With SevenNet-0 (machine-learned potential), we obtain for AlCo<sub>2</sub>Ti in P4/mmm (under uniaxial strain of -1.6% in the [001] direction) (remark: without LO-TO splitting) a top optical phonon of 339 cm-1.
With SevenNet-l3i5 (machine-learned potential), we obtain for Zr3Ge3N8 in C2 (remark: without LO-TO splitting) a top optical phonon of 822 cm-1.
Calculations on AuCoVY in Amm2 with SevenNet-0 (machine-learned potential) (remark: without LO-TO splitting) yield a top optical phonon of 242 cm-1.
Calculations on Al<sub>4</sub>GaAs<sub>5</sub> in Imm2 with GFN1-xTB (tight binding) (remark: without LO-TO splitting) yield a top optical phonon of 352 cm-1.
Calculations on Si<sub>2</sub>GeSn in P3m1 with DFT-PBE (remark: without LO-TO splitting) yield a top optical phonon of 418 cm-1.
With DFT-PBEsol, we obtain for Ga2AlAs3 in P3m1 (remark: without LO-TO splitting) a top optical phonon of 363 cm-1.
Calculations on vanadium diselenide in P-3m1 (fixed HfSe<sub>2</sub> cell) with PBE+D3(BJ) (remark: without LO-TO splitting) yield a top optical phonon of 237 cm-1.
With DFT-PBEsol, we obtain for rock-salt TiN in Fm-3m (remark: without LO-TO splitting) a top optical phonon of 536 cm-1.